First-principles data

rev-vdW-DF2 predicts that the reaction Ru(cod)(CO)3* → Ru(cod)(CO)2* + CO* on Ru(0001) precovered with 10.1 H per nm² (1.59 nm² cell, cod: 1,5-cyclooctadiene) (remark: the search may have missed a lower arrangement of the layer) has a dTS(Ru-O), breaking bond of 2.94 angstrom, a ν_imag of the transition state (magnitude, slab frozen) of 32 cm⁻¹, a total net Bader charge of the adsorbed species in the TS geometry of -1.02 e and a change in forward activation energy on including zero-point energy of -0.01 eV.